First-principles data

FeRe2CSn in P4/mmm, No. 123 by GGA-PBEsol (remark: not the ground state) -> density of states within about 0.2 eV of the Fermi energy 0.955 states/eV per atom, spin polarization ratio near the Fermi energy -40.54 %, largest on-site spin moment 1.214 Bohr magnetons